Fe3Pd (P4/mmm) by DFT-r2SCAN => nearest neighbours (Fe–Fe) 2.48 Å, nearest neighbours (Fe–Pd) 2.63 Å
CuMn₄InSe₈ (F4̄3m) by r2SCAN+SOC => spin magnetisation 0.60 T
LaTaB₄ (P6/mmm) by DFT-r2SCAN (remark: metallic, and in good metals electrons carry most of the heat) => bulk over shear modulus 1.00, longitudinal sound speed 7.27 km/s, transverse sound speed 4.75 km/s, mean sound speed 5.21 km/s, Debye temperature 694 K, minimum lattice thermal conductivity 1.9 W/(m K)
UPdGa₅ (P4/mmm) by DFT-r2SCAN => plasma frequency 3.59 eV, rms Fermi velocity 4.60 ×10⁵ m/s, resistivity times mean free path 21.1 ×10⁻¹⁶ Ω m², lowest plasma frequency 2.39 eV, highest plasma frequency 4.05 eV, resistivity times mean free path along best axis 18.3 ×10⁻¹⁶ Ω m²